First-principles data

| crystal | symmetry | case | functional | result |
|---|---|---|---|---|
| Mo2RhCo | Pmmm | +3.6% uniaxial strain along [001], other dimensions held | r²SCAN | nearest-neighbor distance averaged over all atoms 2.645 Å; minimum first-shell coordination distance d_min of Co 2.666 Å; maximum distance from Co to its first-shell neighbors 2.774 Å |
| Zn2PbO4 | Cmmm | on the lattice of Zn2SnO4 | HSE | nearest-neighbor distance averaged over all atoms 1.943 Å; average distance from the Pb site to its 6 nearest neighbors 2.140 Å |
| Al5N2As2Sb | R3m | on the lattice of Ga5N2As2Sb | r²SCAN | nearest-neighbor distance averaged over all atoms 2.184 Å; mean distance between the Al site and its first-shell neighbors 2.308 Å |
| HgZnSn2Sb4 | I-4 | +4.5% shear strain between [110] and [001] | r²SCAN | nearest-neighbor distance averaged over all atoms 2.714 Å; minimum first-shell coordination distance d_min of Hg 2.790 Å; maximum distance from Hg to its first-shell neighbors 2.812 Å |
| GeSi3 | Pmma | +2% uniaxial strain along [100], other dimensions held | r²SCAN | nearest-neighbor distance averaged over all atoms 2.383 Å; minimum first-shell coordination distance d_min of Si 2.373 Å; maximum distance from Si to its first-shell neighbors 2.398 Å |
| W3Zn2CdIn6 | Fmmm | on the lattice of W3Zn2CdAl6 | r²SCAN | nearest-neighbor distance averaged over all atoms 2.674 Å; average distance from the In site to its 12 nearest neighbors 2.781 Å |
| TiPtS2Se2 | P-3m1 | on the lattice of HfPtS2Se2 | r2SCAN+D3(BJ) | nearest-neighbor distance averaged over all atoms 2.494 Å; average distance from the Ti site to its 6 nearest neighbors 2.484 Å |
| Rh2CuTi3 | Cmmm | on the lattice of Rh2CuAl3 | r²SCAN | nearest-neighbor distance averaged over all atoms 2.554 Å; average distance from the Ti site to its 8 nearest neighbors 2.578 Å |
| palladium monosilicide | P213 | on the lattice of PdGa | GGA-PBEsol | nearest-neighbor distance averaged over all atoms 2.577 Å; average distance from the Si site to its 13 nearest neighbors 2.799 Å |
| Ta2Pb | I4/mmm | -3.6% biaxial strain in the (110) plane, other dimensions held | r²SCAN | nearest-neighbor distance averaged over all atoms 2.825 Å; minimum first-shell coordination distance d_min of Pb 2.892 Å; maximum distance from Pb to its first-shell neighbors 2.969 Å |
| RbNaZnS2 | C2/c | +5.4% shear strain between [010] and [100] | r²SCAN | nearest-neighbor distance averaged over all atoms 2.611 Å; minimum first-shell coordination distance d_min of Na 2.686 Å; maximum distance from Na to its first-shell neighbors 2.766 Å |
| LaCO3F | P-62m | +2.4% shear strain between [0001] and [11-20] | r²SCAN | nearest-neighbor distance averaged over all atoms 1.654 Å; minimum first-shell coordination distance d_min of F 2.373 Å; maximum distance from F to its first-shell neighbors 2.687 Å |